Formula, Method, Remark, Result
"interface between largely disordered OsZr and a-ZrO2, with 7 interfacial O atoms per nm²", r2SCAN, a learned potential made the glass, "Φ_m,vac (separated metal slab) 4.120 eV"
PdSn/N-terminated diamond(110) stack, r2SCAN, -, interface energy E_int 6.83 J/m^2
V(110)/Ta3N5(110) (pseudobrookite type) stack, r²SCAN+rVV10 with HSE06 band edges, -, Schottky barrier height for electrons 0.28 eV
Ni(111)/CuAlO2(01−12) (delafossite type) stack, r²SCAN+rVV10 with HSE06 band edges, -, Schottky barrier height for electrons 1.86 eV